DFT results

With r2SCAN+rVV10, we obtain for the reaction Ge-H* + MoO2Cl2 → Ge-(MoO2Cl2·H)* on Si0.5Ge0.5(100) with OH on each dimer's Si and H on its Ge, on alternate sides of the row (1.22 nm² of surface per supercell) (remark: one random arrangement of the alloy) a final-state (FS) bond length of the new H–Mo bond of 1.71 Å and a final-state (FS) bond length of the new O–Ge bond of 1.91 Å.
With r2SCAN+rVV10, we obtain for the reaction C6H11O* + H2 → C6H12O + H* at a full inhibitor layer of 3-hexyne (bound by hexyne + H* → C6H11*; 2.7 per nm²) on amorphous MoO3 with 4.1 OH per nm² (a model of molybdenum's native oxide) (1.46 nm² cell) (remark: one patch of a glass that a learned potential made) a final-state (FS) bond length of the new H–Mo bond of 1.70 Å.